First-principles data

Crystal & Space group & System & Theory & Remark & Result \\
\hline
K3TcN3 & #14 & interstitial hydrogen (H(i)) & the study of a defect (r²SCAN, against HSE06's band edges) & - & H⁺ interstitial formation energy at the valence band edge -0.08 eV; defect formation energy (DFE) with EF at the center of the band gap, under defect-favoring growth conditions 1.09 eV \\
Y2CoGa8 & #123 & (001) slab, no spin & r2SCAN & - & surface energy per unit area 0.81 J m⁻² \\
AcSi2 & I41/amd & (110) surface & r2SCAN & - & work function 3.33 eV \\
Mg2ZrRh3 & #164 & - & r2SCAN & - & V/N 15.7 Å³/atom \\
Ta4Nb2W3 & #139 & - & r2SCAN & - & mass density 15.69 g/cm³; decomposition energy (negative if stable) 11 meV atom⁻¹; crystal binding energy relative to isolated atoms 7.68 eV atom⁻¹; N(EF) 0.96 per eV per atom \\
TmFe3Si2 & #59 & - & r2SCAN & - & mass density 7.59 g/cm³; decomposition energy (negative if stable) 55 meV atom⁻¹; N(EF) 0.48 per eV per atom \\
Hf2CuSi4 & Cmcm & (101) surface & PBEsol & - & surface energy per unit area 2.05 J m⁻² \\
CoTe7Se8O32 & P1 & - & HSEsol & the magnetic order is undecided & largest atom-resolved magnetic moment 3.00 μB; magnetization 0.08 T \\